Computed values

Calculations on electrons in akimotoite (MgSiO₃) with r2SCAN + SOC yield a S (900 K, doping 1e+18 cm⁻³) of -521 μV/K, a S (900 K, doping 1e+19 cm⁻³) of -324 μV/K and a S (900 K, doping 1e+20 cm⁻³) of -145 μV/K.

With r2SCAN + SOC, we obtain for electrons in tetragonal PbTiO₄ (space group I4₁md) a S (900 K, doping 1e+18 cm⁻³) of -640 μV/K, a S (900 K, doping 1e+19 cm⁻³) of -442 μV/K, a S (900 K, doping 1e+20 cm⁻³) of -252 μV/K and a S (900 K, doping 1e+21 cm⁻³) of -107 μV/K.

With HSE06 + SOC, we obtain for electrons in orthorhombic Cu₂HgSiSe₂S₂ (space group Fmm2) a S (900 K, doping 1e+18 cm⁻³) of -446 μV/K, a S (900 K, doping 1e+19 cm⁻³) of -258 μV/K and a S (900 K, doping 1e+20 cm⁻³) of -132 μV/K.

Calculations on holes in monoclinic CaHf(PO₄)₂ (space group C2/m) with r2SCAN + SOC yield a S (900 K, doping 1e+18 cm⁻³) of 823 μV/K, a S (900 K, doping 1e+19 cm⁻³) of 624 μV/K, a S (900 K, doping 1e+20 cm⁻³) of 426 μV/K and a S (900 K, doping 1e+21 cm⁻³) of 224 μV/K.

Calculations on electrons in monoclinic BaSr₅Te₆ (space group C2/m) with HSE06 + SOC yield a S (900 K, doping 1e+18 cm⁻³) of -619 μV/K, a S (900 K, doping 1e+19 cm⁻³) of -421 μV/K, a S (900 K, doping 1e+20 cm⁻³) of -228 μV/K and a S (900 K, doping 1e+21 cm⁻³) of -75 μV/K.

Calculations on holes in CaTi(SO4)3 (space group R3c) with HSE06 + SOC (remark: The holes are so heavy that they may hop rather than move in bands, which the calculation assumes) yield a S (900 K, doping 1e+18 cm⁻³) of 824 μV/K, a S (900 K, doping 1e+19 cm⁻³) of 626 μV/K, a S (900 K, doping 1e+20 cm⁻³) of 427 μV/K and a S (900 K, doping 1e+21 cm⁻³) of 227 μV/K.

Calculations on electrons in BaLa2PtO5 (space group P4/mbm) with HSE06 + SOC yield a S (900 K, doping 1e+18 cm⁻³) of -650 μV/K, a S (900 K, doping 1e+19 cm⁻³) of -453 μV/K, a S (900 K, doping 1e+20 cm⁻³) of -260 μV/K and a S (900 K, doping 1e+21 cm⁻³) of -101 μV/K.

With HSE06 + SOC, we obtain for holes in orthorhombic LiTaO₃ (space group Cmcm) a S (900 K, doping 1e+18 cm⁻³) of 825 μV/K, a S (900 K, doping 1e+19 cm⁻³) of 626 μV/K, a S (900 K, doping 1e+20 cm⁻³) of 429 μV/K and a S (900 K, doping 1e+21 cm⁻³) of 239 μV/K.

With r2SCAN + SOC, we obtain for holes in hexagonal CaAuP (space group P6₃/mmc) (remark: The undoped crystal's own electrons and holes change the coefficient by 10 μV/K or more up to 10²⁰ per cm³ at 300 K, up to 10²⁰ at 600 K and up to 10²⁰ at 900 K, and the second set's often at heavier doping and lower temperature too. Those values, of which some even have their sign reversed, hang on the overlap, and on giving electrons and holes the same relaxation time. r2SCAN can close a real gap) a S (900 K, doping 1e+18 cm⁻³) of -35 μV/K, a S (900 K, doping 1e+19 cm⁻³) of -33 μV/K, a S (900 K, doping 1e+20 cm⁻³) of -11 μV/K and a S (900 K, doping 1e+21 cm⁻³) of 53 μV/K.

Calculations on electrons in orthorhombic BaLa₂Ti₃O₁₀ (space group Cmcm) with HSE06 + SOC yield a S (900 K, doping 1e+18 cm⁻³) of -570 μV/K, a S (900 K, doping 1e+19 cm⁻³) of -372 μV/K and a S (900 K, doping 1e+20 cm⁻³) of -176 μV/K.

With r2SCAN + SOC, we obtain for holes in tetragonal AuI (space group P4₂/ncm) a S (900 K, doping 1e+18 cm⁻³) of 590 μV/K, a S (900 K, doping 1e+19 cm⁻³) of 395 μV/K, a S (900 K, doping 1e+20 cm⁻³) of 220 μV/K and a S (900 K, doping 1e+21 cm⁻³) of 116 μV/K.

Calculations on electrons in monoclinic PbP₇ (space group P2₁/c) with r2SCAN + SOC (remark: The undoped crystal's own electrons and holes change the coefficient by 10 μV/K or more up to 10¹⁹ per cm³ at 900 K, and the second set's often at heavier doping and lower temperature too. Those values hang on the gap, and on giving electrons and holes the same relaxation time. r2SCAN usually makes a gap too narrow. HSE06 gives these bands a gap of 1.21 eV) yield a S (900 K, doping 1e+18 cm⁻³) of -104 μV/K, a S (900 K, doping 1e+19 cm⁻³) of -487 μV/K, a S (900 K, doping 1e+20 cm⁻³) of -309 μV/K and a S (900 K, doping 1e+21 cm⁻³) of -129 μV/K.

Calculations on holes in monoclinic HgMoO₄ (space group C2/c) with r2SCAN + SOC yield a S (900 K, doping 1e+18 cm⁻³) of 777 μV/K, a S (900 K, doping 1e+19 cm⁻³) of 578 μV/K, a S (900 K, doping 1e+20 cm⁻³) of 381 μV/K and a S (900 K, doping 1e+21 cm⁻³) of 188 μV/K.

Calculations on holes in trigonal BiI₃ (space group P3̄1m) with HSE06 + SOC yield a S (900 K, doping 1e+18 cm⁻³) of 760 μV/K, a S (900 K, doping 1e+19 cm⁻³) of 562 μV/K, a S (900 K, doping 1e+20 cm⁻³) of 365 μV/K and a S (900 K, doping 1e+21 cm⁻³) of 178 μV/K.

With HSE06 + SOC, we obtain for electrons in tetragonal AgInS₂ a S (900 K, doping 1e+18 cm⁻³) of -414 μV/K, a S (900 K, doping 1e+19 cm⁻³) of -224 μV/K and a S (900 K, doping 1e+20 cm⁻³) of -82 μV/K.

Calculations on electrons in rhombohedral InS (space group R3̄m) with HSE06 + SOC yield a S (900 K, doping 1e+18 cm⁻³) of -427 μV/K, a S (900 K, doping 1e+19 cm⁻³) of -237 μV/K and a S (900 K, doping 1e+20 cm⁻³) of -102 μV/K.

With HSE06 + SOC, we obtain for electrons in Cs2PbO3 (space group Cmcm) a S (900 K, doping 1e+18 cm⁻³) of -549 μV/K, a S (900 K, doping 1e+19 cm⁻³) of -353 μV/K, a S (900 K, doping 1e+20 cm⁻³) of -171 μV/K and a S (900 K, doping 1e+21 cm⁻³) of -57 μV/K.

With HSE06 + SOC, we obtain for holes in rhombohedral Ca₄PdO₆ (space group R3̄c) a S (900 K, doping 1e+18 cm⁻³) of 853 μV/K, a S (900 K, doping 1e+19 cm⁻³) of 655 μV/K, a S (900 K, doping 1e+20 cm⁻³) of 457 μV/K and a S (900 K, doping 1e+21 cm⁻³) of 260 μV/K.

With HSE06 + SOC, we obtain for electrons in rhombohedral Ca₃SeO₆ (space group R3̄) a S (900 K, doping 1e+18 cm⁻³) of -604 μV/K, a S (900 K, doping 1e+19 cm⁻³) of -407 μV/K, a S (900 K, doping 1e+20 cm⁻³) of -218 μV/K and a S (900 K, doping 1e+21 cm⁻³) of -75 μV/K.

Calculations on holes in RbGaH2AsO4F3 (space group C2/c) with r2SCAN + SOC (remark: The holes are so heavy that they may hop rather than move in bands, which the calculation assumes) yield a S (900 K, doping 1e+18 cm⁻³) of 858 μV/K, a S (900 K, doping 1e+19 cm⁻³) of 660 μV/K, a S (900 K, doping 1e+20 cm⁻³) of 461 μV/K and a S (900 K, doping 1e+21 cm⁻³) of 262 μV/K.

With HSE06 + SOC, we obtain for holes in orthorhombic LiCl·H₂O (space group Cmcm) a S (900 K, doping 1e+18 cm⁻³) of 881 μV/K, a S (900 K, doping 1e+19 cm⁻³) of 682 μV/K, a S (900 K, doping 1e+20 cm⁻³) of 484 μV/K and a S (900 K, doping 1e+21 cm⁻³) of 288 μV/K.

With HSE06 + SOC, we obtain for electrons in cubic Bi₂Ti₂O₇ (space group Fd3̄m) a S (900 K, doping 1e+18 cm⁻³) of -777 μV/K, a S (900 K, doping 1e+19 cm⁻³) of -579 μV/K, a S (900 K, doping 1e+20 cm⁻³) of -381 μV/K and a S (900 K, doping 1e+21 cm⁻³) of -188 μV/K.

Calculations on electrons in monoclinic GaAl₂N₃ (space group Cc) with HSE06 + SOC yield a S (900 K, doping 1e+18 cm⁻³) of -623 μV/K, a S (900 K, doping 1e+19 cm⁻³) of -425 μV/K, a S (900 K, doping 1e+20 cm⁻³) of -234 μV/K and a S (900 K, doping 1e+21 cm⁻³) of -83 μV/K.

Calculations on electrons in tetragonal BPSe₄ (space group I4̄) with HSE06 + SOC yield a S (900 K, doping 1e+18 cm⁻³) of -631 μV/K, a S (900 K, doping 1e+19 cm⁻³) of -433 μV/K, a S (900 K, doping 1e+20 cm⁻³) of -239 μV/K and a S (900 K, doping 1e+21 cm⁻³) of -79 μV/K.

With HSE06 + SOC, we obtain for electrons in PbZrO3 (space group Imma) a S (900 K, doping 1e+18 cm⁻³) of -511 μV/K, a S (900 K, doping 1e+19 cm⁻³) of -315 μV/K and a S (900 K, doping 1e+20 cm⁻³) of -139 μV/K.

With HSE06 + SOC, we obtain for holes in tetragonal ordered Mg₀.₂Cd₀.₈Te (space group I4̄m2) a S (900 K, doping 1e+18 cm⁻³) of 622 μV/K, a S (900 K, doping 1e+19 cm⁻³) of 425 μV/K, a S (900 K, doping 1e+20 cm⁻³) of 234 μV/K and a S (900 K, doping 1e+21 cm⁻³) of 86 μV/K.

With r2SCAN + SOC, we obtain for electrons in Sr2BiAlS5 (space group Cmc21) a S (900 K, doping 1e+18 cm⁻³) of -674 μV/K, a S (900 K, doping 1e+19 cm⁻³) of -476 μV/K, a S (900 K, doping 1e+20 cm⁻³) of -278 μV/K and a S (900 K, doping 1e+21 cm⁻³) of -84 μV/K.

With HSE06 + SOC, we obtain for electrons in ZnInGaTe2Se2 (space group C2) a S (900 K, doping 1e+18 cm⁻³) of -502 μV/K, a S (900 K, doping 1e+19 cm⁻³) of -307 μV/K and a S (900 K, doping 1e+20 cm⁻³) of -137 μV/K.

Calculations on holes in rhombohedral CsZn₂(BO₃)Cl₂ (space group R32) with HSE06 + SOC yield a S (900 K, doping 1e+18 cm⁻³) of 762 μV/K, a S (900 K, doping 1e+19 cm⁻³) of 564 μV/K, a S (900 K, doping 1e+20 cm⁻³) of 365 μV/K and a S (900 K, doping 1e+21 cm⁻³) of 167 μV/K.

Calculations on electrons in MgZnGe2O6 (space group C2/c) with r2SCAN + SOC yield a S (900 K, doping 1e+18 cm⁻³) of -498 μV/K, a S (900 K, doping 1e+19 cm⁻³) of -302 μV/K and a S (900 K, doping 1e+20 cm⁻³) of -128 μV/K.

With r2SCAN + SOC, we obtain for electrons in Al2O3 (space group C2/m) a S (900 K, doping 1e+18 cm⁻³) of -528 μV/K, a S (900 K, doping 1e+19 cm⁻³) of -332 μV/K and a S (900 K, doping 1e+20 cm⁻³) of -151 μV/K.

With r2SCAN + SOC, we obtain for holes in Y6MoO12 (space group R-3) a S (900 K, doping 1e+18 cm⁻³) of 847 μV/K, a S (900 K, doping 1e+19 cm⁻³) of 649 μV/K, a S (900 K, doping 1e+20 cm⁻³) of 450 μV/K and a S (900 K, doping 1e+21 cm⁻³) of 251 μV/K.